DFT results

Ti2NbAl5 (Pmm2), -3% biaxial strain in the (100) plane
functional: GGA-PBEsol
density of electronic states g(E) within roughly 0.2 eV on either side of the Fermi level: 0.478 states/eV per atom

Ag6InSn (P4/mmm)
functional: DFT-LDA
density of electronic states g(E) within roughly 0.2 eV on either side of the Fermi level: 0.299 states/eV per atom

NiCdPCl (I-4m2), keeping the MgNiPCl lattice
functional: RPBE
density of electronic states g(E) within roughly 0.2 eV on either side of the Fermi level: 0.720 states/eV per atom

MgPt (P213), -1.5% biaxial strain in the (001) plane
functional: WC
density of electronic states g(E) within roughly 0.2 eV on either side of the Fermi level: 0.397 states/eV per atom

LiTl3Ga3Bi intermetallic (P4mm), [110], [001] shear strain component = +3.6%
functional: revPBE+D3(BJ)
density of electronic states g(E) within roughly 0.2 eV on either side of the Fermi level: 0.261 states/eV per atom

ordered Ti0.5Hf0.5C (P4/mmm)
functional: r2SCAN meta-GGA
density of electronic states g(E) within roughly 0.2 eV on either side of the Fermi level: 0.124 states/eV per atom

BiTiO3 (R3m), on the lattice of BiAlO3
functional: GGA-PBE
density of electronic states g(E) within roughly 0.2 eV on either side of the Fermi level: 0.459 states/eV per atom

full-Heusler SnHfRu2
functional: DFT-LDA
density of electronic states g(E) within roughly 0.2 eV on either side of the Fermi level: 0.116 states/eV per atom

Ga3Te2S (P-3m1)
functional: LAK
remark: doubtful
density of electronic states g(E) within roughly 0.2 eV on either side of the Fermi level: 0.402 states/eV per atom

titanium vanadium nitride (Ti4VN5) (R-3m), (11-20) in-plane biaxial strain of +1.5%
functional: GGA-PBEsol
density of electronic states g(E) within roughly 0.2 eV on either side of the Fermi level: 0.466 states/eV per atom
energy difference ΔE with respect to the unstrained lattice: 7.732 meV atom⁻¹
half-trace of the in-plane stress tensor (compression negative): 8.989 GPa

AgMgAuSn (F-43m), on the lattice of LiMgAuSn
functional: SCAN
density of electronic states g(E) within roughly 0.2 eV on either side of the Fermi level: 0.238 states/eV per atom
average Fermi velocity: 9.597 10⁵ m/s

TiTaRuNi intermetallic (F-43m), at 2 GPa
functional: optB86b-vdW
density of electronic states g(E) within roughly 0.2 eV on either side of the Fermi level: 0.940 states/eV per atom
average Fermi velocity: 3.434 10⁵ m/s